First-principles data

With HISS + transition-state theory with a kT/h prefactor, we obtain for a threefold-coordinated Ge atom with one dangling bond and three Ge neighbours, near the interface between GeO₂ and Ge(001) (1.5 Å into the Ge from interface 2, total charge 0, reaction: Ge-H → H in one of that atom's back bonds) (remark: one path at one site in one model; the bonds that change differ from those named; not checked against measurements) a log10(k_forward [s⁻¹]), ZPE included, at 125 °C of -2.3, a log10(k_forward [s⁻¹]), ZPE included, at 400 °C of 4.2, a decadic logarithm of the ZPVE-corrected rate constant of the reverse reaction in s⁻¹ at 125 °C of 6.7 and a decadic logarithm of the ZPVE-corrected rate constant of the reverse reaction in s⁻¹ at 400 °C of 9.5.